Calculated properties

According to r²SCAN molecular dynamics, the recoil ejection of H2O from the surface of clean amorphous HfO2 after addition of HBr at 5.0 nm⁻² (kick along the outward normal to the group H2O as a whole, which has 1 O-Hf bond to the surface and whose O lies 3.60 Å below the highest atom, 1.19 nm² cell at 0 K) (remark: not checked against measurements; a learned potential made the glass) has a residual outward E_trans of escaped H2O (est., E_recoil = 4.315 eV) of 0.17 eV.